Crystal  Space group  Functional  Remark  Formation enthalpy [eV per atom]
Ti3Cu5Al2  P4/mmm, #123  SevenNet-0 (machine-learned potential)  -  -0.2
ScPb2PO6  P4/mmm  DFT-PBEsol  -  -1.9
LiPbTeF  P4/nmm, #129  DFT-PBEsol  -  -1.3
HfCu4Zn  F-43m, #216  DFT (LDA)  doubtful: it includes the strain energy of another functional's geometry  -0.2
V2ZrS4Te2  P-3m1, #164  DFT (LDA)  doubtful: it includes the strain energy of another functional's geometry  -1.0
NbSn2PtS8  P2/m, #10  r²SCAN+rVV10  -  -0.6
SiIBr2  C2/m, #12  rev-vdW-DF2  -  -0.9
Ti3Fe2Pd  P4/mmm  DFT-HSE06  doubtful: it includes the strain energy of another functional's geometry  -0.2
UCoSn5  P4/mmm, #123  DFT-PBEsol  -  -0.1
Sc3InS6  Cmc21, #36  PET-MAD-S 1.6 (machine-learned potential)  -  -1.8
TaPt4Se8Te2  P3m1, #156  optB88-vdW  doubtful: it includes the strain energy of another functional's geometry  -0.3
MoRh3Co2  P-6m2, #187  DFT-r2SCAN  -  0.0
Cu2CoPbSe4  I-42m, #121  DFT-r2SCAN  -  -0.3
BiRuO3  Pm-3m, #221  RPA@r²SCAN  -  -0.8
Hg2Sn2AsSb3  Amm2  DFT-r2SCAN  -  0.0
Fe3ZnGe2  P6/mmm  PET-OMat-S (machine-learned potential)  -  -0.1